Computed values

crystal, space group, method, result
LaY2AlC, #123, DFT (r2SCAN), average Bader charge of La 1.31 e; average Bader charge of Y 1.56 e; average Bader charge of Al -2.17 e; average Bader charge of C -2.26 e
W2Rh5Pt, Amm2, DFT (r2SCAN), unscreened free-electron (Drude) plasma energy 3.76 eV; smallest principal value of unscreened ħω_p 3.70 eV; αs (opaque sample) 37 %; daylight transmittance of a 10 nm film 8 %; hyperbolic bandwidth 0.00 eV; mean interband ε″ (800–2500 nm) 42
Hf3FeAl3Si2, #189, DFT (r2SCAN), average volume per atom 16.0 A^3/atom
VF3, #88, r²SCAN+U, mean Bader atomic volume of vanadium 7.8 Å^3; mean Bader atomic volume of fluorine 14.6 Å^3
Na3PuO4(OH)2, #43, hybrid DFT (HSE06), calculated band gap 3.61 eV
Zn4MnSe5, #8, DFT (r2SCAN), electron effective mass along the b axis 0.17 m_e; electron effective mass me* at 12° to [101] 0.18 m_e; electron effective mass me* at 7° to [10−1] 0.19 m_e
CsGaHP3O10, #13, DFT (r2SCAN), first-order pressure coefficient of the electronic gap 88.7 meV/GPa; calculated dE_g/d ln V -4.15 eV; calculated hydrostatic deformation potential of the lowest direct gap (dE/d ln V) -4.15 eV; bulk modulus under hydrostatic loading 46.8 GPa
Rb2PbGeCl6, P1, r²SCAN+rVV10 shifted to the HSE06 gap, calculated energy difference ΔE (absorption onset minus band gap) 0.07 eV; direct-transition absorption onset at α = 10 × 10⁴ cm⁻¹ 3.26 eV; absorption coefficient at 589 nm from direct transitions 0.00 per μm; limiting efficiency of a 0.5-micrometre-thick solar cell based on the direct absorption spectrum 12.9 %
Cs2TaSeCl5, #107, r²SCAN+rVV10 shifted to the HSE06 gap, real part of the refractive index at 589 nm with the electric field perpendicular to c 1.93; refractive index nc at 589 nm 2.26
MnFe2Cl6, #72, r²SCAN+U+rVV10, total magnetic moment per atom 0.00 μ_B/atom
MgRhAl4, Pmma, DFT (r2SCAN), average volume per atom 17.1 A^3/atom
TeI4, #2, r²SCAN+rVV10, per-atom electron population of the occupied Te(5s) states 2.0; Te 5s-band center vs. VBM (occupied states) -11.54 eV; per-atom electron population of the occupied Te(5p) states 3.3; per-atom electron population of the occupied I(5p) states 5.2; I 5p-band center vs. VBM (occupied states) -1.40 eV
CoNi2, C2/m, DFT (r2SCAN), average volume per atom 10.6 A^3/atom
YHfF7, #4, DFT (r2SCAN), average Bader charge of Y 2.45 e; average Bader charge of Hf 2.94 e; average Bader charge of F -0.77 e
ordered Hf2BiAs0.5P0.5, #164, DFT (r2SCAN), wavelength at the reflectance minimum 480 nm; dip reflectance 43 %
Nb2RhGa3, #194, DFT (r2SCAN), per-atom electron population of the occupied Nb(4d) states 4.2; mean energy of the filled niobium 4d states measured from the Fermi level -1.88 eV; per-atom electron population of the occupied Rh(4d) states 8.3; mean energy of the filled rhodium 4d states measured from the Fermi level -2.96 eV; per-atom electron population of the occupied Ga(4s) states 0.9; mean energy of the filled gallium 4s states measured from the Fermi level -7.57 eV